{"compound": "O-deficient site (V_O) with added Cl close to the a-Al2O3/a-InGaZnO4 interface", "system": "6.4 Å into the a-InGaZnO4 from interface 1", "method": "TASK", "remark": "one site in one model; a metastable level in HSE06; the glass itself may hold the carrier; includes a wider rearrangement of the stack; the same calculation in HSE06 missed its lab check", "(+2/+1) charge transition level above the VBM of amorphous InGaZnO4 [eV]": 0.17}
{"compound": "interstitial carbon at an asymmetric 22° grain boundary in hexagonal close-packed ruthenium, boundary planes (10 -9 -1 7)/(5 -11 6 7)", "system": "stability rank 63 (of 101 sites, from the most stable down) by ML interatomic potential, 0.84 solute atoms per nm² of area", "method": "LAK + Landauer transport", "remark": "the same calculation in r2SCAN missed its lab check on pure metals' clean boundaries", "solute-induced increase in specific grain boundary resistance [fΩ m²]": 0, "AR [fΩ m²]": 0.664, "mean electron reflectivity seen from the (10 -9 -1 7) grain [%]": 50.8, "mean electron reflectivity seen from the (5 -11 6 7) grain [%]": 52.0, "conductance per area from the Landauer formula [×10¹⁵ S/m²]": 0.7738}
{"compound": "amorphous InGaZnO4 (cooled at 270 K/ps)", "system": "O atom (bonded to 2 In and 1 Zn; 3.49 Å from the defect) at an O vacancy holding one H (charge -1; as H on metal; the missing O was bonded to 1 In and 3 Zn; nearest metals In at 1.6 Å, In at 1.8 Å, Zn at 2.0 Å, Zn at 3.6 Å and In at 3.9 Å)", "method": "r²SCAN", "remark": "such values missed their lab check; a learned potential made the glass; metals trap two of the electrons, and in HSE06 such forms are almost never as stable as charge +1; includes a lasting rearrangement of the glass", "¹⁷O quadrupolar coupling constant C_Q [MHz]": 5.37, "η (EFG)": 0.86}
{"compound": "SiH4 adsorbed on a free monolayer of MoS2", "system": "coverage 0.72 per nm², intact", "method": "rev-vdW-DF2//r2SCAN+rVV10", "remark": "not checked against measurements", "ΔE_ads (negative means binding) [eV]": -0.19}
{"compound": "clean copper (111) surface", "system": "reaction Hf(NMe2)4 → C8H23HfN4* + H* (by C-H scission; Hf(NMe2)4 = tetrakis(dimethylamido)hafnium) at a full inhibitor layer of 1-hexyne (bound by BuCCH → C6H9* + ½ H2; 6.1 per nm²), less one molecule per cell,, lateral cell area 1.48 nm², under 10 Pa of gas", "method": "transition-state theory on rev-vdW-DF2//r2SCAN+rVV10", "remark": "not checked against measurements; a surface atom is drawn up, over an unknown barrier; from a constrained structure, not a true saddle; the final products' energy is unknown; with estimated vibrations", "log10 of the site-normalized net reaction rate in s⁻¹ at 150 °C, with competing channels neglected": -43.3, "log10 of the site-normalized net reaction rate in s⁻¹ at 250 °C, with competing channels neglected": -36.1, "log10 of the site-normalized net reaction rate in s⁻¹ at 350 °C, with competing channels neglected": -31.1}
{"compound": "(0001) surface of β-Si3N4 covered with 6.0 F/nm² and 6.0 NH/nm²", "system": "reaction Si* + F* + HI(g) → SiI* + HF(g) at a top Si atom (originally bonded to 3 N and 1 F), surface unit cell of 1.50 nm²", "method": "HSE06-D3(BJ)//r2SCAN+rVV10", "remark": "not checked against measurements", "energy change on ligand uptake [eV]": 0.58}
{"compound": "gas-phase reaction Ru(chd)(CO)2 + Si(OH)2(OSiH3)2 → RuH(OSi(OH)(OSiH3)2)(chd)(CO)2", "system": "second reactant: a molecular model of a geminal silanol; surface modeled: silica; chd: 1,3-cyclohexadiene", "method": "transition-state theory with Eckart tunneling on ωB97M-V//ωB97X-D3(BJ)", "remark": "not checked against measurements", "log₁₀[k_∞(100 °C)/(cm³ molec⁻¹ s⁻¹)]": -25.2, "log₁₀[k_∞(200 °C)/(cm³ molec⁻¹ s⁻¹)]": -23.6, "log₁₀[k_∞(300 °C)/(cm³ molec⁻¹ s⁻¹)]": -22.5, "log₁₀[k_∞(400 °C)/(cm³ molec⁻¹ s⁻¹)]": -21.7}
{"compound": "amorphous HfO2 with 6.7 OH per nm²", "system": "reaction O-H* + SiMe3(NEt2) → O-SiMe3* + HNEt2 (SiMe3(NEt2) = (diethylamino)trimethylsilane), 1.19 nm² cell", "method": "ωB97M-V//r2SCAN+rVV10", "remark": "not checked against measurements; one patch of a glass that a learned potential made", "reaction energy to the adsorbed products, relative to the separated reactants [eV]": -1.44, "overall reaction energy, separated reactants to separated products [eV]": -0.77, "annealed-surface reaction energy, separated reactants to separated products [eV]": -0.86, "desorption energy of the gaseous by-product [eV]": 0.67}
{"compound": "acac-covered Mo(110)", "system": "1.75 nm² cell, acac: acetylacetonate", "method": "rev-vdW-DF2", "remark": "a forced packing, past saturation", "eΦ at an adsorbate coverage of 3.4 per nm² [eV]": 3.06, "adsorbate Bader charge, averaged over the adlayer, at 3.4 adsorbates/nm² [e]": -1.65, "eΦ at an adsorbate coverage of 4.0 per nm² [eV]": 2.99, "adsorbate Bader charge, averaged over the adlayer, at 4.0 adsorbates/nm² [e]": -1.51, "eΦ at an adsorbate coverage of 4.6 per nm² [eV]": 3.47, "adsorbate Bader charge, averaged over the adlayer, at 4.6 adsorbates/nm² [e]": -1.29}
{"compound": "monoclinic Ba2Mg3Si4", "space_group": "C2/m, No. 12", "system": "crystal structure from r2SCAN, cell edges b, a, c in order of increasing length", "method": "HSE06 + Boltzmann transport with a constant mean free path", "remark": "the same calculation in r2SCAN missed its lab check", "1/(e·abs(mean R_H)) at 295 K [×10²² cm⁻³]": 0.632, "Hall mobility at 295 K divided by the mean free path in nm [cm² V⁻¹ s⁻¹]": 0.940}
{"compound": "zinc-blende GeSi", "space_group": "F-43m", "system": "Nb on Si's site", "method": "r2SCAN with HSE06 band edges", "remark": "less sure for a partly filled d or f shell; a charge may not be stable", "(+1/0) level relative to the valence band maximum [eV]": 0.11, "(+1/0) level's depth below the conduction band minimum [eV]": 0.99}
{"compound": "the gas-phase reaction ZrH(NMe2)3 → ZrH(NMe2)2 + NMe2", "method": "ωB97M(2)//PBE0-D3(BJ)", "remark": "not checked against measurements", "bond strength as the dissociation enthalpy at T = 298 K [kJ/mol]": 390.7}
{"compound": "Al3Nb", "space_group": "I4/mmm", "system": "interstitial F, D022 structure", "method": "RPBE", "remark": "not checked against measurements", "E_f − E_f,min for F sites, Al-rich limit bounded by zero native defect formation energy [eV]": 2.43, "E_f − E_f,min for F sites, Nb-rich limit bounded by zero native defect formation energy [eV]": 0.14, "formation energy relative to the most stable F site, at the midpoint of the chemical potential range [eV]": 1.00}
{"compound": "the gas-phase reaction CH3CH2CCH → CH2CCH + CH3", "method": "optB88-vdW//PBE0-D3(BJ)", "ΔH_rxn at 298 K [kJ/mol]": 303.3}
{"compound": "hydroxylated wurtzite ZnO(0001) surface with 5.6 OH per nm² in bridge sites", "system": "N atom (in C6H18HfN3; bonded to 2 C and Hf, and to Zn of the surface; one of 2 alike) of the adsorbed product of the step O-H* + Hf(NMe2)4 → O-Hf(NMe2)3* + HNMe2, adsorbed at an areal density of 0.92/nm²", "method": "r2SCAN on r2SCAN+rVV10 geometries", "remark": "the slab has an unscreened polarization field; the product may have lower forms", "ground-state Bader charge of N [e]": -1.23, "q_Bader(N) with the core hole (hole charge included) [e]": -1.18, "change in adsorbate Bader electron population from the ground state to the core-hole state (overestimates electron transfer)": 0.24, "full span of initial-state N 1s XPS shifts within the set of like atoms (highest − lowest) [eV]": 0.34}
{"compound": "dried non-crystalline SiO2 with strained, surface-exposed Si and free OH at an areal density of 1.4 nm⁻²", "system": "F atom (bonded to Si of the surface; one of 2 alike) of reacted ClF3 (split into ClFO (with O from the slab, with no bond to the surface) and 2 × F (on Si)), adsorbed at an areal density of 0.69/nm²", "method": "PBEsol ΔSCF on r2SCAN+rVV10 geometries", "remark": "its lab check passed, but had no case like this; one small patch, and a learned potential made the glass; the surface is metastable, as it has a lower form; other products may be lower", "F 1s binding energy (referenced to the vacuum level of the adsorbate-free surface, calibrated to one measured line) [eV]": 692.43}
{"compound": "hexagonal silicon carbide", "space_group": "P6_3mc, No. 186", "system": "interstitial He at the (5,3) triple Shockley stacking fault on the (0001) plane, polytype: 4H, Zhdanov order: toward the Si face, charge: 0, reference: same defect at its lowest-energy bulk site", "method": "r2SCAN (VASP)", "remark": "not checked against measurements", "site energy at 0.3 Å from the fault center toward the cation face, next to 4 C [eV]": 1.094, "site energy E_site for a position adjacent to 4 Si and offset 0.3 Å from the middle of the fault toward the anion-polar face [eV]": 0.576, "site energy at 2.4 Å from the fault center toward the cation face, next to 3 Si and 3 C [eV]": -0.004, "site energy at 12.3 Å from the fault center toward the cation face, next to 4 Si [eV]": 0.595}
{"compound": "Ti", "space_group": "P63/mmc", "system": "slip by 1/3[-12-10] on (10-10)", "method": "LDA on r2SCAN geometries", "remark": "not checked against measurements", "γ_usf with in-plane atomic positions held fixed and relaxation along the plane normal [mJ/m²]": 234}
{"compound": "H at the Σ5 (001) twist GB in fcc Rh", "system": "one solute per 0.72 nm² of boundary area", "method": "r²SCAN", "remark": "this method missed its lab check", "minimum segregation energy over all sites, relative to an interstitial site in bulk Rh (negative if bound) [eV]": -0.28}
{"compound": "m-ZrO2(-111) hydroxylated with 4.5 bridging OH nm⁻²", "system": "reaction O-[C3H9Si]* + HfCl4 → O-HfCl3* + [C3H9Si]Cl at a full inhibitor layer of (dimethylamino)trimethylsilane (bound by SiMe3(NMe2) + H* → SiC3H9* + C2H7N; 3.0 per nm²), 1.33 nm² surface unit cell", "method": "rev-vdW-DF2//r2SCAN+rVV10", "remark": "not checked against measurements", "reaction energy to the adsorbed products, relative to the separated reactants [eV]": -0.34, "overall reaction energy, separated reactants to separated products [eV]": -0.79}
{"compound": "In2O3 (amorphous)", "system": "In atom (bonded to 4 O; to 5 O without the defect; 2.72 Å from the defect) at interstitial H (charge -1; as H on metal; nearest metals In at 1.9 Å, In at 1.9 Å, In at 2.7 Å, In at 2.7 Å and In at 3.4 Å)", "method": "HSE06 on r2SCAN geometries", "remark": "such values missed their lab check, which had only other elements; a learned potential made the glass; usually not the lowest form at this charge; includes a lasting rearrangement of the glass; the sign means little, as η is near 1", "¹¹⁵In C_Q [MHz]": 291}
{"compound": "F_O defect in a-In-Zn-O (In/Zn = 5/1)", "system": "O site, pre-defect bonds to In of 2.04/2.06/2.08 Å, E_F = E_C, vs. ½F2 and ½O2", "method": "HISS", "remark": "a learned potential made the glass; not checked against measurements; one site in one model; the ion has left its site, so it's more like an interstitial near a neutral vacancy", "E_form, charge state -1 [eV]": -0.06}
{"compound": "gas-phase reaction Al(CH3)2Cl → Al(CH3)2 + Cl", "method": "a collision-limit estimate on CCSD(T)//PBE0-D3(BJ) with Lindemann falloff", "remark": "not checked against measurements", "lg(k_upper / s⁻¹) at 300 °C, 100 Pa of N2": -30.2}
{"compound": "Zr-site Ir in amorphous Ru50Zr50", "system": "sample mean, one value per site", "method": "RPBE on r2SCAN geometries", "remark": "not checked against measurements; a learned potential made the glass; only 1 site gave a value", "E_sub (vs. bulk Ir and bulk Zr) [eV]": 1.14}
{"compound": "clean tungsten (110) surface", "system": "ZrCl4 adsorbed on a full inhibitor layer of butanethiol (bound by BuSH → C4H9* + S* + ½ H2; 2.7 per nm²), lateral cell area 1.48 nm², under 10 Pa of gas", "method": "transition-state theory on rev-vdW-DF2//r2SCAN+rVV10", "remark": "not checked against measurements; with estimated vibrations", "log10 of the equilibrium site occupancy (fraction of sites) by the intact molecule at 250 °C, neglecting reactions": -6.3}
{"compound": "AlF3 adsorbed on the Al/Co termination of CoAl(110)", "method": "rev-vdW-DF2", "vibrational zero-point energy change accompanying adsorption [eV]": 0.02, "Bader charge on the adsorbate (net) [e]": -0.40, "change in work function due to adsorption of one adsorbate per 0.91 nm² [eV]": 0.78, "largest harmonic frequency of the adsorbed species [cm^-1]": 827}
{"compound": "a shorted capacitor of tetragonal (P4mm) BaTiO3 (001) between Pt(001) electrodes", "system": "21 cation planes thick, ending in BaO, fcc Pt strained to fit the film, abrupt single-domain model, planes counted from the interface that the polarization points away from", "method": "r2SCAN+rVV10", "remark": "not checked against measurements", "local density of states at the Fermi energy in cation plane 13 [per eV per cation]": 2.6e-09, "local density of states at the Fermi energy in cation plane 14 [per eV per cation]": 1.8e-06, "local density of states at the Fermi energy in cation plane 15 [per eV per cation]": 4e-08, "local density of states at the Fermi energy in cation plane 16 [per eV per cation]": 2.5e-05, "local density of states at the Fermi energy in cation plane 17 [per eV per cation]": 1.5e-06, "local density of states at the Fermi energy in cation plane 18 [per eV per cation]": 0.00040}
{"compound": "reaction Si(OH)3-SiH3 + HF2⁻ (Si-Si cleavage, aqueous, Si cluster model)", "system": "6 extra explicit H2O, [etchant] = 1 M, associative pathway", "method": "B3LYP-D4/C-PCM", "remark": "this method missed its lab check", "free-energy increase ΔG at 25 °C between the two states identified by ωB97M-V as setting the barrier [kJ/mol]": 74.9}
{"compound": "exchange reaction MoF6(g) + BCl3(g) → MoClF5(g) + BCl2F(g)", "method": "r2SCAN-D4//ωB97X-D3(BJ)", "remark": "not checked against measurements", "enthalpy of the singlet transition state for step 2 of 2 relative to the separated reactants at 298 K [kJ/mol]": 35.1}
{"compound": "a-In–Ga–Zn–O with cation ratio In:Ga:Zn = 4:2:3", "system": "O atom (bonded to 2 In, 1 Ga and 1 Zn; 3.21 Å from the defect) at an O vacancy holding one H (charge -1; as H on metal; the missing O was bonded to 3 In; nearest metals In at 1.4 Å, In at 2.1 Å, In at 2.3 Å, Zn at 2.9 Å and Zn at 3.3 Å)", "method": "LAK on r2SCAN geometries", "remark": "such values missed their lab check; a learned potential made the glass; it may ionize in a larger cell; metals trap two of the electrons, and in HSE06 such forms are almost never as stable as charge +1", "¹⁷O quadrupolar coupling constant C_Q [MHz]": 2.44}
{"compound": "substrate-free Hf0.5Zr0.5O2 film with a thickness of 8 cation layers, cut parallel to the (101) plane of the polar Pca21 crystal", "system": "polar c axis, alternating Hf and Zr planes, under +1.5% biaxial strain, clean surfaces", "method": "r2SCAN+rVV10", "remark": "not checked against measurements", "parent-crystal energy at the film's strain, referenced to the bulk monoclinic P21/c phase at zero strain [meV per cation]": 55.9}
{"compound": "a-In–Ga–Zn–O with cation ratio In:Ga:Zn = 5:1:6", "system": "O atom (bonded to 1 In and 3 Zn; 3.97 Å from the defect) at an O vacancy holding two H (charge +2; as one H on metal and a hydroxyl; the missing O was bonded to 2 In and 1 Ga; nearest metals Ga at 1.7 Å, In at 2.1 Å, Zn at 3.2 Å, In at 3.3 Å and Zn at 3.4 Å)", "method": "HSE06 on r2SCAN geometries", "remark": "such values missed their lab check; a learned potential made the glass", "¹⁷O quadrupolar coupling constant C_Q [MHz]": -1.94}